Simulation summary

BaAg2SiTe4 (I-42m) was studied in DFT-HSE06, where its computed direct gap E_g^dir equals 0.75 eV.
copper beryllium aluminum oxide (CuBe4AlO6) (R-3m, rhombohedral) was studied in r2SCAN+U, where its computed direct gap E_g^dir equals 3.37 eV.
Within DFT-r2SCAN, Cs2HgCd3Te5 (P-1) is found to have a computed direct gap E_g^dir of 2.12 eV and a computed band gap in the presence of spin-orbit coupling of 1.93 eV.
WMo3Se2S6 (P3m1, trigonal) was studied in HSE06+D3, where its computed direct gap E_g^dir equals 1.27 eV, its computed band gap in the presence of spin-orbit coupling equals 1.02 eV, its crystal density equals 6.62 g/cm3 and its energy above the lowest-energy combination of other phases equals 27 meV per atom.
Mo4O11F (Pc, monoclinic) was studied in r2SCAN+U, where its computed direct gap E_g^dir equals 1.08 eV.
Within DFT-r2SCAN, copper titanium molybdenum oxide (CuTiMoO6) (C2, monoclinic) is found to have a computed direct gap E_g^dir of 1.07 eV.
Within DFT-HSE06, hafnium zirconium oxide (Hf2ZrO3) (P-62m, hexagonal) is found to have a computed direct gap E_g^dir of 0.64 eV.
TiSnB2Se6 (R-3) was studied in optB88-vdW, where its computed direct gap E_g^dir equals 0.44 eV.
Within DFT-HSE06, Al3SiS6 (P-6, hexagonal) is found to have a computed direct gap E_g^dir of 2.94 eV.
Tl2CdSiTe4 (I-42m, tetragonal) was studied in DFT-HSE06, where its computed direct gap E_g^dir equals 1.06 eV.
Within DFT-HSE06, Cu(NH2)2 (C2/m, monoclinic) is found to have a computed direct gap E_g^dir of 2.98 eV.
Rb3Ba2W2O8(AsO4) (P-1, triclinic) was studied in r2SCAN0, where its computed direct gap E_g^dir equals 6.33 eV, its crystal density equals 4.70 g/cm3 and its energy above the lowest-energy combination of other phases equals 35 meV per atom.
bismuth titanate (R-3, rhombohedral) was studied in r2SCAN+U, where its computed direct gap E_g^dir equals 2.60 eV.
titanium tungsten oxide (TiWO5) (Cm, monoclinic) was studied in DFT-HSE06, where its computed direct gap E_g^dir equals 3.27 eV.
Within DFT-HSE06, wurtzite indium(III) antimonide (P6_3mc, hexagonal) is found to have a computed direct gap E_g^dir of 0.37 eV. In the lab, InSb (ZnS type, F-43m) shows a band gap of 0.17 eV (298 K).
Y3CNS (P3m1) was studied in DFT-HSE06, where its computed direct gap E_g^dir equals 0.79 eV, its crystal density equals 5.15 g/cm3 and its energy above the lowest-energy combination of other phases equals 57 meV per atom.
tin oxide (Sn5O8) (P4_2/m, tetragonal) was studied in DFT-r2SCAN, where its computed direct gap E_g^dir equals 1.47 eV.
Within DFT-r2SCAN, Cu2GeO3 (Pnma, orthorhombic) is found to have a computed direct gap E_g^dir of 0.58 eV.
Within r2SCAN+D4, GaGeSe (R-3m) is found to have a computed direct gap E_g^dir of 0.69 eV.
Within DFT-HSE06, HfTaCoNiSi2 (R3m, rhombohedral) is found to have a computed direct gap E_g^dir of 1.66 eV.
Within DFT-HSE06, VSO4 (Cmcm, orthorhombic) is found to have a computed direct gap E_g^dir of 4.44 eV.
CaSb2Te4 (R-3m) was studied in DFT-HSE06, where its computed direct gap E_g^dir equals 0.87 eV.
Rb3Y2ScSe3S3 (C2/m) was studied in DFT-HSE06, where its computed direct gap E_g^dir equals 3.21 eV.
Within DFT-HSE06, copper scandium selenide (Cu3ScSe3) (R-3, rhombohedral) is found to have a computed direct gap E_g^dir of 1.83 eV.
Lu3YO6 (Ia-3) was studied in DFT-HSE06, where its computed direct gap E_g^dir equals 5.51 eV, its computed band gap in the presence of spin-orbit coupling equals 5.48 eV, its crystal density equals 8.29 g/cm3 and its energy above the lowest-energy combination of other phases equals 1 meV per atom.
Within DFT-HSE06, LaAlTeO6 (P-6c2, hexagonal) is found to have a computed direct gap E_g^dir of 5.88 eV, a computed band gap in the presence of spin-orbit coupling of 5.55 eV, a crystal density of 5.59 g/cm3 and an energy above the lowest-energy combination of other phases of -41 meV per atom.
CuSc2AsS2 (R3m, rhombohedral) was studied in HSEsol, where its computed direct gap E_g^dir equals 1.73 eV, its crystal density equals 4.37 g/cm3 and its energy above the lowest-energy combination of other phases equals 40 meV per atom.
Within DFT-HSE06, magnesium zinc arsenide (MgZnAs2) (Pca2_1, orthorhombic) is found to have a computed direct gap E_g^dir of 1.07 eV.
Pt2Se3S (P-3m1, trigonal) was studied in DFT-HSE06, where its computed direct gap E_g^dir equals 0.99 eV.
Within DFT-HSE06, cadmium beryllium selenide (CdBe5Se6) (P2_1, monoclinic) is found to have a computed direct gap E_g^dir of 3.82 eV, a computed band gap in the presence of spin-orbit coupling of 3.68 eV, a crystal density of 4.66 g/cm3 and an energy above the lowest-energy combination of other phases of 50 meV per atom.
Within DFT-HSE06, Y2CS (Fd-3m, cubic) is found to have a computed direct gap E_g^dir of 0.37 eV and a crystal density of 4.88 g/cm3.
Within DFT-HSE06, Hg4ZnAs2Br4 (I-4) is found to have a computed direct gap E_g^dir of 2.56 eV.